First-principles data

orthorhombic TaWMo2N4 (space group Pmm2)
functional: HSE
remark: doubtful: it includes the strain energy of another functional's geometry
ΔE_f: -0.46 eV/atom

Ti3In (space group P4/mmm)
functional: vdW-DF3-opt1
ΔE_f: -0.10 eV/atom

monoclinic BaSrScSbO6 (space group Cm)
functional: SevenNet-l3i5 (machine-learned potential)
ΔE_f: -2.68 eV/atom

cubic Cs2NaGaH6 (space group Fm-3m)
functional: DFT-LDA
ΔE_f: -0.30 eV/atom

Ba2Rh2Si (space group R-3m)
functional: r2SCAN+SOC
ΔE_f: -0.58 eV/atom

hexagonal Cu6ZnAl (space group P-6m2)
functional: HSE
remark: doubtful: it includes the strain energy of another functional's geometry
ΔE_f: -0.12 eV/atom

tetragonal ZrRh2Ga (space group I4/mmm)
functional: r²SCAN
ΔE_f: -0.95 eV/atom

hexagonal NbNi3 (space group P63/mmc)
functional: r²SCAN
ΔE_f: -0.27 eV/atom
experiment: NbNi3 (δ): formation enthalpy = -130 kJ/mol

trigonal KTlO2 (space group P-3m1)
functional: GGA-PBEsol
ΔE_f: -1.05 eV/atom

hexagonal Lu3Y2GaN6 (space group P-6m2)
functional: GGA-PBEsol
ΔE_f: -1.45 eV/atom

orthorhombic TiVW2N4 (space group Amm2)
functional: r2SCAN+SOC
ΔE_f: -1.02 eV/atom

Ti3V3Al2C4 (space group P-3m1)
functional: r2SCAN+SOC
ΔE_f: -0.78 eV/atom